formula; symmetry; system; functional; result
strontium cadmium fluoride Sr2CdF6; Cmce; -; PBEsol; "density ρ 4.926 g/cc; mean nearest-neighbour distance 2.352 Å; lattice parameter along the a axis 16.97 Å; cell length b 5.649 Å; c 5.649 Å; avg. NN distance at the Cd site (4 neighbors) 2.259 Å"
intermetallic Ta2TiMo9; Immm; -; r2SCAN; "density ρ 11.04 g/cc; mean nearest-neighbour distance 2.720 Å; lattice parameter along the a axis 4.475 Å; cell length b 8.989 Å; c 9.518 Å; avg. NN distance at the Ta site (14 neighbors) 2.933 Å"
lanthanum samarium nitride LaSm3N4; Pm-3m; uniaxial strain ∥ [110]: -3.6%; PBEsol; "density ρ 8.479 g/cc; mean nearest-neighbour distance 2.495 Å; smallest first-neighbour distance of samarium 2.495 Å; longest Sm–neighbour distance in the first coordination sphere 2.544 Å; mean ε_trans 0.945 %"
TaNi2; Cmmm; -; r2SCAN; "density ρ 12.83 g/cc; mean nearest-neighbour distance 2.579 Å; lattice parameter along the a axis 3.660 Å; cell length b 11.44 Å; c 3.687 Å; avg. NN distance at the Ni site (12 neighbors) 2.624 Å"